crystal	space group	system	method	remark	longest distance from Si to its first shell of neighbours [Å]	strain normal to the (001) plane [%]
CuSiO3	Pmma	-2.4% biaxial strain in the (001) plane	r2SCAN+D3(BJ)	not the ground state	1.650	3.118